First-principles data

Crystal & Symmetry & Functional & Density of states within about 0.4 eV of the Fermi energy [states/eV per atom] \\
\hline
Pt$_2$PdAl & P4/mbm & BEEF-vdW & 0.605 \\
Sc6RhTe2 & P31m & DFT-HSE06 & 0.743 \\